Simulation summary

Sb2SeTe2 [R3m], point defect Ti(Sb) (next to 3 Se and 3 Te), 1-in-14 replacement by PBE0 -> net spin moment of the cell 0.998 μB, largest spin moment on one atom 0.918 μB
stibioclaudetite (SbAsO3) by PBE+D3 (remark: doubtful: it includes the strain energy of another functional's geometry) -> energy of mixing from As2O3 and Sb2O3 in the P21/c structure -19.78 meV/atom
Au3Cu [P4/mmm], under +1.5% of biaxial strain in the (001) plane by PBE -> density of states within about 0.4 eV of the Fermi level 0.286 states/eV per atom
Al4N3P [P3m1], C substituting for N (site 3 of 3), 16.7% C by PBEsol -> density of states within about 0.4 eV of the Fermi level 0.103 states/eV per atom
NbWO4 (niobium tungsten oxide) [Cm], freestanding sheet, 1L nanosheet by PBE -> density of states within about 0.2 eV of the Fermi level 0.329 states/eV per atom
CoAuSe4 (cobalt gold selenide) [P21/c], (010)-oriented surface, slab thickness = 9.0 Å by SevenNet-l3i5 (machine-learned potential) -> surface energy 0.14 J/m2
Mo2GaC MAX phase [P63/mmc], neutral point defect V(Mo), 32 atoms/cell by PBE -> density of states within about 0.4 eV of the Fermi level 0.531 states/eV per atom
MgAgAs-type LuAuSn (110) surface, slab thickness = 9.3 Å by PBEsol -> density of states within about 0.2 eV of the Fermi level 0.443 states/eV per atom
scandium tantalate (ScTaO4) [C2/c], point defect Zr(Sc), 1-in-4 replacement by PBE -> lattice constant a 6.756 Å, lattice constant b 10.71 Å, lattice constant c 4.990 Å, mean distance from the doped site to its 8 nearest neighbours 2.240 Å, change in volume per atom 0.307 %
Mg2GaAl3O8 (magnesium gallium aluminum oxide) [R-3m], neutral point defect V(O) (next to 3 Al and 1 Mg), 28-atom cell, chemical potentials of the pure elements by PBEsol -> formation energy 6.72 eV
Zn2SeTe [P3m1], neutral point defect V(Se) (site 1 of 3), 36-atom cell, chemical potentials of the pure elements by PET-OMat-S (machine-learned potential) -> formation energy 3.12 eV
Si3CGe2 [I-4m2], neutral point defect Ge(Si) (next to 2 C), 30-atom cell, chemical potentials of the pure elements by PET-MAD-S 1.6 (machine-learned potential) -> formation energy 0.29 eV